tetragonal AgCsC2 [P42/mmc] by r2SCAN -> average electron effective mass 0.45 m₀
rhombohedral PbLa2MgO6 [R-3] by PBEsol -> average electron effective mass 0.79 m₀
rhombohedral Bi2ZnSe4 [R3m] by rev-vdW-DF2 (remark: doubtful) -> average electron effective mass 0.78 m₀
Cd2SeTe [P-4m2], +3% uniaxial strain along [100] by LDA -> average electron effective mass 0.04 m₀